First-principles data

We ran DFT (PBEsol) on KVOF3 (Amm2) and found that its frontier d bandwidth W_d is 1.34 eV, its maximum hopping amplitude t_max of the frontier d bands is 0.173 eV, its electronic dimensionality from the connectivity of the dominant hopping integrals is 2 and its variation in orbital energy among the frontier d orbitals is 0.00 eV.

We ran r²SCAN+rVV10 on the potassium barium bismuth chloride KBaBiCl₆ (P31c) and found that its D_calc is 3.94 g/cm³, its formation energy ΔE_cp relative to the most competing phases is 38 meV atom⁻¹ and its E_coh is 3.58 eV atom⁻¹.

We ran DFT (r2SCAN) on intermetallic RbPt₂HgTl (Pmmm) and found that its bulk modulus B_0 is 62 GPa.

We ran DFT (PBE) on CsFeSiO₄ (F4̄3m) and found that its net magnetization is 0.00 μB per atom.

When CuCo2O4 (I41/amd) is calculated with r²SCANh, the E_form is -1.25 eV atom⁻¹.

When intermetallic YRhPd₄Au₂ (P4/mmm) is calculated with DFT (PBE), the calculated energy band gap is 0.00 eV.

When Mn₃SeS₂ (Cmcm) is calculated with hybrid DFT (HSE06), the E_form is -1.12 eV atom⁻¹.

When Cs4Sc3F13 (P4/mmm) is calculated with DFT (r2SCAN), the calculated energy band gap is 4.56 eV.